Calculated properties

r2SCAN+rVV10 run on H-covered diamond(001)-2×1, reaction H* → H(g) (desorption of a radical) at a surface C atom, 1.01 nm² cell finished: length of the C-H bond before it breaks = 1.09 Å